With r2SCAN+rVV10, we obtain for cubic CdF₂(110) with a β-Ta₂N(10-10) overlayer (remark: this method failed a lab check: work of separation) an ideal work of separation (W_sep) of 2.65 J m⁻².
Calculations on cubic CdF₂(111) with a hexagonal C(0001) overlayer with r2SCAN+rVV10 (remark: this method failed a lab check: work of separation) yield an ideal work of separation (W_sep) of 0.326 J m⁻².